pristine molybdenum (110) substrate, C atom (bonded to H and 2 C, and to Mo of the surface; one of 2 alike) of intact adsorbed Pt(MeCp)Me3, surface coverage 0.89 nm⁻²
functional: r2SCAN ΔSCF on r2SCAN+rVV10 geometries
remark: not checked against measurements; partly dissociated, with a bond stretched by over 18%
core-level C 1s binding-energy shift (relative to C bonded to H, 2 C and Pt in gaseous Pt(MeCp)Me3, 1.42, 1.43 and 2.33 Å from its heavy neighbours, after adding the adsorbate-free surface's work function): -1.81 eV
initial-state part of the C 1s shift (relative to C bonded to H, 2 C and Pt in gaseous Pt(MeCp)Me3, 1.42, 1.43 and 2.33 Å from its heavy neighbours, after adding the adsorbate-free surface's work function): 0.46 eV
final-state (screening) part of the C 1s shift (relative to C bonded to H, 2 C and Pt in gaseous Pt(MeCp)Me3, 1.42, 1.43 and 2.33 Å from its heavy neighbours, after adding the adsorbate-free surface's work function): -2.27 eV

indium gallium zinc oxide (InGaZnO4) in P2/m, native oxygen interstitial (O_i), ordered-cation model, N↑ − N↓ equivalent to 0 μB at q = +2 and 1 μB at q = +1
functional: HISS
remark: one vibration describes it poorly; from an extrapolated curve; such values missed their lab check
Huang-Rhys parameter for charge state +2, from the relaxed geometry of charge state +1: 58
Huang-Rhys parameter for charge state +1, from the relaxed geometry of charge state +2: 160